Computed values

ωB97M-V//r2SCAN+rVV10 run on OH-terminated α-cristobalite SiO₂(101), 4.9 single SiOH/nm², reaction O-InEt2* + O3 → O-InEt(OOOEt)* (oxidant's insertion; following O-H* + InEt3 → O-InEt2* + C2H6; the grafted In is bonded to one O and one OH of the surface), 1.63 nm² cell (remark: not checked against measurements; an electron probably moves on adsorption; its electronic state is in doubt; one determinant describes ozone poorly; the surface has already gained unpaired spins) finished: Ea from the adsorbed state = 0.27 eV